Computed values

In the lab, Pt0.5Ni0.5 (alloy, disordered fcc, Fm-3m) shows a band gap of 0 eV (a metal, no gap). According to HSE06, NiPt [Pmmn] has a computed band gap of 0.00 eV. According to HSE06, Ba₅As₂OSe [Cmc2₁, No. 36] has a computed band gap of 1.14 eV. At the r²SCAN level, Y2FeGe2 [C2/m] shows a computed band gap of 0.00 eV. According to HSE06, anhydrous magnesium sulfate (MgSO₄) [Pmn2₁, No. 31] has a computed band gap of 7.82 eV. At the HSE06 level, C₁₄H₁₄Cl₂Sn [C2/c, No. 15] shows a computed band gap of 3.74 eV. According to HSE06, Tl3NpBr7 [Cm] has a computed band gap of 1.95 eV. At the HSE06 level, Cu₃Ba₂O₅ [Immm, No. 71] shows a computed band gap of 0.00 eV. At the HSE06 level, Pb₄CaS₅ [Immm, No. 71] shows a computed band gap of 1.27 eV.